Simulation summary

Compound, Method, Remark, n-type Schottky barrier height [eV], p-type Schottky barrier height [eV]
lutetium/boron phosphide (110) metal-semiconductor junction, r2SCAN with HSE06 band edges, this method failed a lab check: a barrier's change between two contacts on one III–V crystal; this method failed a lab check: a barrier's change between two nitrides or other such compounds on Si or Ge, 1.25, 0.695
P6/mmm YbSi2(11-20) on P-3m1 MgI2(0001), r2SCAN+rVV10 with HSE06 band edges, this method failed a lab check: a barrier's change between two metals on one substrate, 0.921, 3.22
zirconium digermanide (010) (Cmcm) contact on titanium dioxide (112) (I4₁/amd), r2SCAN+rVV10 with HSE06 band edges, this method failed a lab check: a barrier's change between two metals on one substrate, 0.196, 3.40
Cmcm CaAg(111) on P63/mmc K3Sb(10-11), r2SCAN+rVV10 with HSE06 band edges, this method failed a lab check: a barrier's change between two metals on one substrate, -0.210, 1.08